| Formula | System | Functional | Remark | Thermochemical threshold at 0 K [eV] |
|---|---|---|---|---|
| gas-phase reaction e + SbCl₂(NCO) → SbCl(NCO) + Cl⁺ + 2e | - | CCSD(T)//ωB97X-D3(BJ) | not checked against measurements | 16.29 |
| the gas-phase dissociative electron attachment e⁻ + V(iPr)Cl3 → VCl3 + iPr⁻ | - | PBE0-D3(BJ)//ωB97X-D3(BJ) | not checked against measurements | 1.98 |
| the gas-phase dissociative electron attachment e⁻ + MnO(OH) → Mn(OH) + O⁻ | - | ωB97M-V//ωB97X-D3(BJ) | not checked against measurements; spin-contaminated | 2.68 |
| gas-phase dipolar dissociation e⁻ + MnBr(CO)₄ → MnBr(CO)₃⁻ + CO⁺ + e⁻ | - | PBE0-D3(BJ)//ωB97X-D3(BJ) | not checked against measurements; the double hybrid and the other functionals disagree | 12.91 |
| the gas-phase ion-pair formation e⁻ + GaCl(NEtMe) → Ga(NEtMe)⁺ + Cl⁻ + e⁻ | - | PBE0-D3(BJ)//ωB97X-D3(BJ) | not checked against measurements | 6.23 |
| dissociative electron capture by gaseous RuHF₂ to give RuF₂⁻ and atomic hydrogen | - | r2SCAN-D4//ωB97X-D3(BJ) | not checked against measurements | 0.60 |
| dissociative attachment process e + N₂H₄ → NH₂ + NH₂⁻ in the gas phase | parent molecule: hydrazine | B2GP-PLYP-D3(BJ)//ωB97X-D3(BJ) | not checked against measurements | 1.98 |
| loss of Br⁻ from RuClBr₂ on gas-phase electron attachment to leave neutral RuClBr | - | r2SCAN-D4//ωB97X-D3(BJ) | not checked against measurements | -0.96 |
| the gas-phase dissociative electron attachment e⁻ + Si(OMe)4 → Si(OMe)3⁻ + OCH3 | - | r2SCAN-D4//ωB97X-D3(BJ) | not checked against measurements | 3.73 |
| reaction TaCl₂Br(g) + e⁻ → TaCl₂⁺(g) + Br(g) + 2e⁻ | - | PBE0-D3(BJ)//ωB97X-D3(BJ) | not checked against measurements; a ground state's spin is unsure | 11.82 |
| gas-phase dissociative ionization e⁻ + GaMe(vinyl) → GaMe + C2H3⁺ + 2 e⁻ | - | r2SCAN-D4//ωB97X-D3(BJ) | not checked against measurements | 10.52 |
| gas-phase ion-pair formation e⁻ + InH2(NEtMe) → InH2⁻ + NEtMe⁺ (rearranged) + e⁻ | - | r2SCAN-D4//ωB97X-D3(BJ) | not checked against measurements | 6.50 |
| gas-phase dissociative ionization e⁻ + Ga(CH2Ph)Cl2 → Ga(CH2Ph)Cl + Cl⁺ + 2 e⁻ | - | r2SCAN-D4//ωB97X-D3(BJ) | not checked against measurements | 17.24 |
| gas-phase dissociative ionization e⁻ + Au(PMe3) → Au + PMe3⁺ + 2 e⁻ | - | r2SCAN-D4//ωB97X-D3(BJ) | not checked against measurements | 9.25 |
| the gas-phase dissociative electron attachment e⁻ + SnCl3(OAc) → SnCl3 + OAc⁻ | - | ωB97M-V//ωB97X-D3(BJ) | not checked against measurements | 0.45 |
| gas-phase electron-impact dissociative ionization e + MoO(NH₂)₂ → MoO(NH₂)⁺ + NH₂ + 2e | - | B2GP-PLYP-D3(BJ)//ωB97X-D3(BJ) | not checked against measurements; a ground state's spin is unsure | 11.25 |
| gas-phase dissociative ionization e⁻ + PCl2(SMe) → PCl(SMe)⁺ + Cl + 2 e⁻ | - | PBE0-D3(BJ)//ωB97X-D3(BJ) | not checked against measurements | 10.84 |
| loss of F⁻ from HfF₃ on gas-phase electron attachment to leave neutral HfF₂ | - | B2GP-PLYP-D3(BJ)//ωB97X-D3(BJ) | not checked against measurements; the spin-orbit correction may lower a closed shell slightly too much | 3.34 |
| gas-phase dissociative electron attachment e⁻ + ZnMe2(NCMe) → ZnMe(NCMe) + CH3⁻ | NCMe: acetonitrile | B2GP-PLYP-D3(BJ)//ωB97X-D3(BJ) | not checked against measurements | 3.14 |
| gas-phase dissociative electron attachment e⁻ + SbHMe → SbMe + H⁻ | - | ωB97M-V//ωB97X-D3(BJ) | not checked against measurements | 1.87 |
| F⁻ formation from gaseous GeFBr by electron-induced ion-pair dissociation, leaving GeBr⁺ | - | B2GP-PLYP-D3(BJ)//ωB97X-D3(BJ) | not checked against measurements | 9.26 |
| I⁻ formation from gaseous AlFI by electron-induced ion-pair dissociation, leaving AlF⁺ | - | PBE0-D3(BJ)//ωB97X-D3(BJ) | not checked against measurements | 8.26 |
| gas-phase dissociative ionization e⁻ + TiCl3(SMe) → TiCl2(SMe) + Cl⁺ + 2 e⁻ | - | B2GP-PLYP-D3(BJ)//ωB97X-D3(BJ) | not checked against measurements | 17.15 |
| gas-phase dipolar dissociation e⁻ + BF₃(NH₃) → BF₃⁻ + NH₃⁺ + e⁻ | - | B2GP-PLYP-D3(BJ)//ωB97X-D3(BJ) | not checked against measurements | 11.46 |